Computed values

Formula & Symmetry & Method & Wavenumber of the most intense Raman band in the 1500–3000 cm⁻¹ region [cm-1] & Absolute Raman efficiency of the dominant line in the 1500–3000 cm⁻¹ window [10⁻⁹ per cm and steradian] & Total Raman efficiency S_tot in the 1500–3000 cm⁻¹ window without LO lines [10⁻⁹ per cm and steradian] & Integrated intensity of the strongest Raman peak between 1500 and 3000 cm⁻¹ relative to the whole spectrum [%] \\
\hline
NaInH4 & #88 & r2SCAN & 1644 & 1119.7 & 1583.6 & 45 \\
RbGaH4 & #141 & r2SCAN & 1877 & 427.6 & 653.7 & 51 \\
tetragonal NaAlH4 & - & r2SCAN & 1810 & 688.6 & 875.7 & 54 \\
NaGaH4 & #88 & r2SCAN & 1852 & 746.5 & 1073.1 & 48 \\